* In6WO12 (R-3), under biaxial strain of +4.5% in the (0001) plane: LDA hole eff. mass (directional harmonic avg.) 4.149 m_0
* TlSe-type TlInS2 (I4/mcm): PBEsol hole eff. mass (directional harmonic avg.) 0.500 m_0
* Ga8P3As5 (Amm2): r2SCAN hole eff. mass (directional harmonic avg.) 0.185 m_0
* LaLuO3 (P3m1): PBEsol (remark: doubtful) hole eff. mass (directional harmonic avg.) 1.082 m_0
* Mo2S3Se, sheet, +0.5% biaxial strain in its plane: GFN1-xTB (tight binding) hole eff. mass (directional harmonic avg.) 1.259 m_0, strain energy 0.516 meV/atom, mean normal membrane stress (tension positive) 0.516 N/m
* BaK2S2 (P-3m1), +1% strain along [11-20], no Poisson relaxation: WC (remark: doubtful) hole eff. mass (directional harmonic avg.) 2.490 m_0
* SnSi7C8 (Pm): GLLB-SC hole eff. mass (directional harmonic avg.) 0.730 m_0
* Bi3SbTe6, atomically thin sheet, both in-plane lattice constants changed by +3%: PBEsol (remark: doubtful) hole eff. mass (directional harmonic avg.) 0.486 m_0